Simulation summary

- a-InZnO (In:Zn = 1:3), Zn atom (bonded to 4 O; 2.66 Å from the defect) at interstitial H (charge +1; as a hydroxyl; nearest metals Zn at 2.3 Å, Zn at 2.4 Å, Zn at 2.5 Å, Zn at 2.6 Å and Zn at 2.7 Å): r2SCAN (remark: such values missed their lab check; a learned potential made the glass) quadrupole coupling C_Q of ⁶⁷Zn 20.4 MHz, field-gradient asymmetry η 0.30